TS of the addition channel leading to Mo(BCl2O)ClF4 in the gas-phase reaction of MoOF4 with BCl3, singlet channel, step 2 out of 2 | ωB97X-D3(BJ) | imaginary frequency ν‡ (absolute value): 246 cm⁻¹ | sum of Hirshfeld atomic charges Σq over the fragment from reactant 1: 0.06 e